Computed values

When substitutional Co on the N site in niobium subnitride (P-31m) (most stable of the symmetry-inequivalent sites) is calculated with r2SCAN, the Bader charge on Co is -1.57 e, the magnetic moment on the Co atom is 0.0 Bohr magnetons, the relaxation volume ΔV_rel is 11.4 Å^3 and the shortest Co-Nb interatomic distance is 2.34 angstrom.
When a Si atom (in C2H8NSi; bonded to 2 H and N, and to O of the surface) of reacted SiH3(NMe2) (split into C2H8NSi (on O and Zn) and H (on Ga)) on bare amorphous InGaZnO4 (coverage 0.86 per nm²) is calculated with r2SCAN ΔSCF on r2SCAN+rVV10 geometries (remark: its lab check passed, but had no case like this; one small patch, and a learned potential made the glass; other products may be lower), the binding energy E_b of the silicon 2p3/2 level with respect to the vacuum level of the surface without adsorbates (calibrated to one measured line) is 107.51 eV.
When the Mo2N(001) slab (β phase, Mo/N termination) with CH2CCH adsorbed is calculated with rev-vdW-DF2, the q_Bader(ads) is -1.10 e, the Δφ on adsorption at 1.08 nm² per adsorbate is 0.12 eV and the largest harmonic frequency of the adsorbed species is 3073 cm⁻¹.
We ran RPBE on rescaled rev-vdW-DF2 geometries on Pd in place of one Ir atom 2.2 Å below the Ir(111) surface (remark: the same calculation in rev-vdW-DF2 missed its lab check on pure metals) and found that its Pd_Ir defect formation energy with chemical potentials from solid Pd and solid Ir is 0.41 eV and its segregation energy relative to the equivalent site 4.4 Å below the surface (negative if this site is favored) is -0.03 eV.
When substitutional La on the Sc site in cubic scandium sesquioxide (Ia-3) (Wyckoff 8a site, 6-fold coordinated by O, mean neighbour distance 2.12 Å) is calculated with r2SCAN, the Bader charge on La for defect charge state q = 0 is 2.09 e.
When the reaction O-[C4H12NSi]* + HfCl4 → O-HfCl3* + [C4H12NSi]Cl at a full inhibitor layer of bis(dimethylamino)dimethylsilane (bound by SiMe2(NMe2)2 + H* → SiC4H12N* + C2H7N; 2.0 per nm²), less one molecule per cell, on β-Si3N4(0001) with mixed OH/NH termination (6.0 and 6.0 groups per nm², respectively) (1.50 nm² periodic slab, gas held at 10 Pa) is calculated with transition-state theory on r2SCAN+rVV10 (remark: not checked against measurements; the slab has a lower form; with estimated vibrations), the log10 of the first-order pre-exponential factor for reaction of the adsorbed species in s⁻¹ at 250 °C is 13.1 and the log10 of the rate constant from the adsorbed state in s⁻¹ at 250 °C is -22.4.
When a Zn atom (neighbours O at 1.93, 1.98, 1.99 and 2.02 Å; nearest metal Zn at 3.08 Å) in amorphous indium gallium zinc oxide with an atomic ratio of In:Ga:Zn = 4:2:3 (quenched sample no. 3, free of defects) is calculated with LAK ΔSCF on r2SCAN geometries (remark: not checked against measurements; a learned potential made the glass), the Zn 2p XPS binding energy shift vs. the mean over Zn atoms in the defect-free film is -0.36 eV.
When CaAl2Ge2 (P-3m1) (r²SCAN geometry) is calculated with HSE06 + Boltzmann transport with a constant mean free path (remark: not checked against measurements; its Fermi surface is small, so slight doping could change this greatly), the transverse orbital magnetoresistance Δρ/ρ at Bλ = 100 T nm (averaged over three axes) is 7.1 %, the transverse orbital magnetoresistance Δρ/ρ at Bλ = 1000 T nm (averaged over three axes) is 290 %, the ordinary (orbital) longitudinal magnetoresistance averaged over three axes at a field–mean-free-path product of 100 T nm is 2.1 % and the ordinary (orbital) longitudinal magnetoresistance averaged over three axes at a field–mean-free-path product of 1000 T nm is 20 %.
When Hf0.5Zr0.5O2 + 6.25 at.% Ce (cation basis), orthorhombic Pbca, antipolar (zero pressure, one Hf15Zr15Ce2O64 SQS) is calculated with r2SCAN (remark: not checked against measurements), the energy above the polar orthorhombic phase (Pca2_1) is -8.8 meV per formula unit.
When the gas-phase reaction Ru(EtCp)(dmpd) + HF → Ru(dmpd)F + EtCpH (dmpd: 2,4-dimethylpentadienyl) is calculated with ωB97M(2)//PBE0-D3(BJ) (remark: not checked against measurements; the saddle lies below the separated products; the barrier from the reactants' complex may be much higher), the single-step enthalpy of the transition state relative to separated reactants at 298 K is 148.9 kJ/mol.
We ran PBEsol on r2SCAN geometries on Cl on O's site (2.0 Å into the amorphous SiO2 from the electrode's outer plane; nearest its centre are Cl at 0.0 Å, Mo at 2.4 Å and Mo at 2.6 Å) in a stack of amorphous SiO2 between Mo(110) electrodes with 1.8 more O per nm² (remark: atoms' shifts narrowly missed their lab check; one small model of the interface; the stack has a lower, rebuilt form; includes a wider rearrangement of the stack; atoms move off their sites) and found that its initial-state Si 2p binding energy shift due to the defect, for a single atom 3.8 Å from the defect centre is 0.01 eV and its initial-state Mo 3d binding energy shift due to the defect, for a single atom 3.9 Å from the defect centre is 0.01 eV.
We ran RPBE ΔSCF on r2SCAN+rVV10 geometries on a surface Ru atom (bonded to O and 9 Ru, and to Sn of the adsorbate; 1.1 Å below the adsorbate-free surface's top heavy atom; one of 2 alike) beside reacted Sn(NMe2)4 (split into C6H18N3Sn (on Ru) and C2H6N (on Ru)) on Ru(0001) slab with an ordered (2×2) overlayer of O adatoms in threefold hcp positions (¼ monolayer) (0.99 nm⁻² coverage) (remark: its lab check passed, but had no case like this; other products may be lower) and found that its Ru 3d5/2 BE (vs. E_F, one-point calibration to experiment) is 279.95 eV and its binding energy offset of the ruthenium 3d5/2 photoemission peak from the substrate's own peak is -0.05 eV.
When an isolated pair of neutral Ga and Ir atoms (lowest electronic state found, spin-unrestricted) is calculated with scalar-relativistic Hartree-Fock (remark: unlike r2SCAN's), the net number of unpaired electrons at 1.3 Å is 2, the net number of unpaired electrons at 1.4 Å is 2 and the net number of unpaired electrons at 1.5 Å is 2.
When a complex of a Li interstitial defect and an O interstitial defect in diamond cubic elemental silicon (Fd-3m) (charge +1, Cs symmetry, local vibrational mode: the 2nd highest of 4) is calculated with r2SCAN, the ω_harm is 594 cm⁻¹ and the harmonic vibrational frequency (64-site supercell, single k-point) is 605 cm⁻¹.
We ran r2SCAN+rVV10//rev-vdW-DF2 on adsorbed SiHOH on Si-terminated Mo3Si(110) (remark: the same calculation in rev-vdW-DF2 missed its lab check; some starts fell apart, so it may be short-lived) and found that its formation energy referenced to gas-phase H2O, SiH4 and H2 is -1.85 eV.
When SmScO3 (Pnma) is calculated with LDA, the low-frequency dielectric constant (at 0 K) is 23.6.
When the gas-phase reaction Hf(CH3)2Cp2 + SiH(NH2)3 → HfH(CH3)Cp2 + Si(CH3)(NH2)3 (second reactant: a molecular model of a hydride on nitride; surface modeled: silicon nitride) is calculated with r2SCAN-D4//ωB97X-D3(BJ) (remark: not checked against measurements), the enthalpy change from reactants to products at 298 K is -19.0 kJ/mol.
We ran PBEsol ΔSCF on r2SCAN+rVV10 geometries on a surface Co atom (bonded to 9 Co, and to Hf of the adsorbate; 0.1 Å below the adsorbate-free surface's top heavy atom) beside the adsorbed product of the step HfCl4 → HfCl3* + Cl* on bare Co(0001) (coverage 1.19 per nm²) (remark: its lab check passed, but had no case like this; its calibration, in a metal, may not carry over; the product may have lower forms; about the mean of a spin-split line) and found that its Co 2p3/2 BE (vs. E_F, one-point calibration to experiment) is 778.41 eV.
We ran HSE06-D3(BJ)//r2SCAN+rVV10 on tetrakis(dimethylamido)hafnium adsorbed on a full inhibitor layer of acetylacetone (enol) (bound by Hacac + OH* → C5H7O2* + H2O; 4.1 per nm²), less one molecule per cell, on amorphous MoO3 with 4.1 OH per nm² (a model of molybdenum's native oxide) (1.46 nm² cell) (remark: not checked against measurements; includes a rearrangement of the surface; one patch of a glass that a learned potential made; the inhibitor has turned some surface atoms into loose molecules, and may etch) and found that its adsorption energy for molecular (undissociated) adsorption, negative if favorable is -1.03 eV.
When a C DB with three Si nearest neighbours near the interface of SiO2/4H-SiC, polar faces (0.8 Å into the 4H-SiC from interface 2, the C face, (000-1), of 4H-SiC against SiO2, total charge 0, reaction: C• + H2O → C-OH + H) is calculated with RPBE + transition-state theory with a kT/h prefactor (remark: one path at one site in one model; the released atom ends up bonded, not free; an end point may not be fully relaxed; not checked against measurements), the zero-point-corrected log10 of the reverse reaction rate in s⁻¹ at 125 °C is 4.9 and the zero-point-corrected log10 of the reverse reaction rate in s⁻¹ at 400 °C is 8.4.
When a normal As-As bond close to the interface between Al2O3 and the As-terminated In0.5Ga0.5As(001) surface (1.2 Å below the upper Al2O3/As-terminated In0.5Ga0.5As(001) interface (interface 1), in the In0.5Ga0.5As) is calculated with r2SCAN (remark: one site in one model; one charge is only metastable; the same calculation in HSE06 missed its lab check), the energy of the +1/0 transition level relative to the valence-band edge of In0.5Ga0.5As is -0.34 eV.
We ran a collision-limit estimate on ωB97M-V//PBE0-D3(BJ) with Lindemann falloff on the gas-phase reaction SiH2Cl2 → SiHCl2 + H (remark: not checked against measurements) and found that its decadic logarithm of the maximum rate coefficient in s⁻¹ at 300 °C in 100 Pa of N2 is -20.2.
We ran r2SCAN+rVV10 on polar orthorhombic HfO2 with Ce substituting for 6.25% of the cations (0% biaxially strained (001) film, disorder represented by a single Hf30Ce2O64 SQS, concerted polarization flip, polar and spacer layers exchanging roles) (remark: this method missed its lab check; real films switch at far lower fields) and found that its theoretical intrinsic coercivity from the steepest slope of the polarization-reversal path, forward is 16.7 MV/cm and its E_c (intrinsic, max. path slope, backward) is 16.7 MV/cm.
When the surface reaction H2O(ads) + F(ads) → HF(ads) + OH(ads) on Cu(111) is calculated with harmonic transition-state theory on rev-vdW-DF2 (remark: this method missed its lab check on barriers), the log₁₀(k_−1/s⁻¹), reverse step, per site with θ = 1 for each reacting adsorbate, T = 300 °C is 12.4.